Computed values

We ran HSE06 on r2SCAN geometries on an In atom (bonded to 5 O at 2.03 to 2.47 Å) in amorphous InGaZnO4 of low density (5.24 g/cm³) (defect-free, quenched sample 6) (remark: such values missed their lab check, which had only other elements; a learned potential made the glass) and found that its quadrupole coupling constant C_Q of ¹¹⁵In is 237 MHz.
We ran r2SCAN + T-matrix and Boltzmann transport on a substitutional arsenic impurity at the aluminum site in B3 AlP (charge +2, defect conc. 1E20 cm-3, w/o free-carrier scattering) (remark: this method missed its lab check on dopants that give free carriers; the defect's scattering is probably a little low) and found that its κL (300 K, defect IFC perturbation only) is 82.4 W m-1 K-1.
When the reaction O-H* + HfCl4 → O-HfCl3* + HCl at a full inhibitor layer of methanesulfonic acid (bound by MeSO3H + OH* → CH3SO3* + H2O; 3.4 per nm²) on a-SiO2 with a surface OH coverage of 4.1 per nm² (at a gas pressure of 10 Pa, in a 1.45 nm² simulation cell) is calculated with transition-state theory on r2SCAN+rVV10 (remark: not checked against measurements; one patch of a glass that a learned potential made; the slab has a lower form; with estimated vibrations), the log10(net TOF / s⁻¹) at 150 °C, without competing reactions is -6.3, the log10(net TOF / s⁻¹) at 250 °C, without competing reactions is -4.6 and the log10(net TOF / s⁻¹) at 350 °C, without competing reactions is -4.0.
We ran r2SCAN+rVV10 on α-PbO2-type TiO2 with 2 Er substituted for Ti and 1 O vacancy per 16 formula units (most favorable arrangement found, P1 symmetry, no external stress) (remark: not checked against measurements; the α-PbO2-type cell is partly reconstructed; the α-PbO2-type cell's phonons weren't tested) and found that its average distance from Ti to its bonded neighbors is 1.928 Å, its effective CN of Ti atoms is 5.3, its average distance from Er to its bonded neighbors is 2.248 Å and its effective CN of Er atoms is 6.3.
When scandium-doped wurtzite AlN (8.33% of cation sites) ((0001) film, 0% biaxial strain, one Al44Sc4N48 SQS) is calculated with r2SCAN+rVV10, the Bader charge of Al (average) is 2.50 e, the Bader charge of Sc (average) is 1.89 e and the Bader charge of N (average) is -2.45 e.
We ran HISS on incorporated water (one molecule, as H2O or two hydroxyls) in amorphous In-Ga-Zn-O with [In]:[Ga]:[Zn] = 3:2:1 (at a site beside a void where it rests at charge 0 as two hydroxyls, with O bonded to Zn at 2.08 Å, In at 2.13 Å, In at 2.25 Å, and O bonded to In at 2.13 Å, In at 2.46 Å) (remark: a learned potential made the glass; not checked against measurements, and a related check on crystals missed; one site in one model) and found that its E_2OH − E_molecule is 0.02 eV.
We ran r2SCAN+rVV10 on Cl on Se's site in free-standing monolayer SnSe (puckered) (remark: depends on the cell's size; the same atoms are lower as another defect; one charge is never the lowest in HSE06 (negative U); such values missed their lab check) and found that its transition level ε(0/-1) measured from the VBM is 0.96 eV, its transition level ε(0/-1) measured down from the CBM is 0.43 eV and its Fermi-level position of the 0/-1 charge-state transition, with the vacuum level as zero is -3.70 eV.
We ran r2SCAN + spin-orbit coupling + Boltzmann transport with a constant mean free path on Ir2Al9 in P2_1/c (r2SCAN-optimized geometry with lattice parameters a < b < c) (remark: not checked against measurements) and found that its transverse orbital magnetoresistance ratio averaged over three axes for field times mean free path of 100 T nm is 2.8 %, its transverse orbital magnetoresistance ratio averaged over three axes for field times mean free path of 1000 T nm is 67 %, its orbital magnetoresistance with field parallel to current (average of three axes, B times mean free path = 100 T nm) is 1.1 % and its orbital magnetoresistance with field parallel to current (average of three axes, B times mean free path = 1000 T nm) is 21 %.